compound & space group & case & method & remark & result \\
\hline
CaAg3In & I4mm & - & N12 & - & density of electronic states g(E) within roughly 0.2 eV on either side of the Fermi level 0.425 states/eV per atom \\
CaMg$_{5}$Cu$_{2}$ & Immm & (010) facet, 12.3 Å thick film & DFT-LDA & doubtful & density of electronic states g(E) within roughly 0.2 eV on either side of the Fermi level 0.575 states/eV per atom \\
TaRuRhGe & I$\bar{4}$m2 & (100) facet, 8.0 Å thick film & r²SCAN+D3(BJ) & - & density of electronic states g(E) within roughly 0.2 eV on either side of the Fermi level 0.697 states/eV per atom \\
ScRhAs & P-62m & (10-10) surface, 5.7 Å film & r²SCAN+SOC & - & density of electronic states g(E) within roughly 0.2 eV on either side of the Fermi level 0.543 states/eV per atom \\
NbRu$_{5}$Al$_{4}$ & P4/mmm & (110) facet, 8.6 Å thick film & SG4 & - & density of electronic states g(E) within roughly 0.2 eV on either side of the Fermi level 0.826 states/eV per atom \\
Ti$_{4}$Ru$_{5}$Ga & P4/mmm & (110) facet, 6.5 Å thick film & r²SCAN & - & density of electronic states g(E) within roughly 0.2 eV on either side of the Fermi level 0.776 states/eV per atom \\
SrAu$_{2}$AgGe & Imm2 & (010) facet, 9.0 Å thick film & GGA-PBEsol & - & density of electronic states g(E) within roughly 0.2 eV on either side of the Fermi level 0.432 states/eV per atom \\
Ir-Bi compound IrBi2 & C2/m, monoclinic & (001) slab, thickness t = 11.7 Å & GGA-PBEsol & - & density of electronic states g(E) within roughly 0.2 eV on either side of the Fermi level 0.533 states/eV per atom \\
Nb$_{5}$Cr$_{4}$Fe & P4/mmm & (101) facet, 9.0 Å thick film & r²SCAN & - & density of electronic states g(E) within roughly 0.2 eV on either side of the Fermi level 0.861 states/eV per atom; DOS spin polarization near E$_{F}$ -20.04 %; highest spin magnetic moment among all atomic sites 3.601 Bohr magnetons \\
MgTi$_{2}$Ga$_{2}$ & P4/mbm & - & EV93 & - & density of electronic states g(E) within roughly 0.2 eV on either side of the Fermi level 0.643 states/eV per atom \\
Sc$_{5}$ZrRh$_{4}$ & P4/mmm & - & GGA-PBEsol & - & density of electronic states g(E) within roughly 0.2 eV on either side of the Fermi level 0.672 states/eV per atom; arithmetic mean of the Voigt and Reuss shear moduli 50.06 GPa; polycrystalline Young's modulus (Hill) 132.2 GPa; C$_{11}$ 189.2 GPa; C$_{12}$ 105.9 GPa; C$_{13}$ 88.55 GPa \\
NbAu$_{4}$Ag & P4/mmm & - & r²SCAN & - & density of electronic states g(E) within roughly 0.2 eV on either side of the Fermi level 0.467 states/eV per atom \\
ScZnSn & Pnma & (010) facet, 8.6 Å thick film & GGA-PBEsol & - & density of electronic states g(E) within roughly 0.2 eV on either side of the Fermi level 0.662 states/eV per atom \\
PtPb$_{2}$ & I4/mcm & (100) facet, 10.5 Å thick film & r²SCAN & - & density of electronic states g(E) within roughly 0.2 eV on either side of the Fermi level 0.580 states/eV per atom \\
Hf2RuZn & P4/mmm & (110) surface, 6.8 Å film & r²SCAN+SOC & doubtful & density of electronic states g(E) within roughly 0.2 eV on either side of the Fermi level 0.685 states/eV per atom \\
Ti$_{2}$CuH$_{2}$ & I4/mmm & (100) facet, 6.2 Å thick film & GGA-PBEsol & - & density of electronic states g(E) within roughly 0.2 eV on either side of the Fermi level 0.650 states/eV per atom \\
RuCuAl$_{4}$ & - & (100) slab, thickness ≈ 12 Å, Ga substituted for the outermost Al & HISS & - & density of electronic states g(E) within roughly 0.2 eV on either side of the Fermi level 0.312 states/eV per atom \\
ScCuGa2 & Cmcm & (001) surface, 9.5 Å film & HSE & - & density of electronic states g(E) within roughly 0.2 eV on either side of the Fermi level 0.359 states/eV per atom \\
YAgSi & Pnma & (100) facet, 14.1 Å thick film & v2-sregTM & - & density of electronic states g(E) within roughly 0.2 eV on either side of the Fermi level 0.374 states/eV per atom \\
ordered Sn$_{0.4}$Si$_{0.2}$Ge$_{0.4}$ & C2/m & (010) facet, 7.6 Å thick film & r²SCAN & - & density of electronic states g(E) within roughly 0.2 eV on either side of the Fermi level 0.469 states/eV per atom \\
MnCoGe & P$\bar{6}$2m & (10$\bar{1}$0) facet, 5.3 Å thick film & HSE & - & density of electronic states g(E) within roughly 0.2 eV on either side of the Fermi level 0.240 states/eV per atom; DOS spin polarization near E$_{F}$ 17.65 %; highest spin magnetic moment among all atomic sites 3.973 Bohr magnetons \\
NiBi$_{2}$ & Pa$\bar{3}$ & (110) facet, 9.2 Å thick film & DFT-LDA & - & density of electronic states g(E) within roughly 0.2 eV on either side of the Fermi level 0.585 states/eV per atom \\
Sn$_{2}$HgBi$_{2}$ & P$\bar{1}$ & (001) facet, 11.5 Å thick film & GGA-PBEsol & - & density of electronic states g(E) within roughly 0.2 eV on either side of the Fermi level 0.574 states/eV per atom \\
ZrTa$_{5}$Nb$_{4}$ & P4/mmm & (101) facet, 9.7 Å thick film & vdW-DF3-opt1 & - & density of electronic states g(E) within roughly 0.2 eV on either side of the Fermi level 1.131 states/eV per atom \\